{"formula": "Ag2NiSn", "sg": "Pmmn", "xc": "PBE", "volume [Å³ per atom]": 17.3}
{"formula": "MoFeBa₂Se₆", "sg": "I4/m", "case": "P = 4.5 GPa", "xc": "PBEsol", "remark": "doubtful", "volume [Å³ per atom]": 22.8}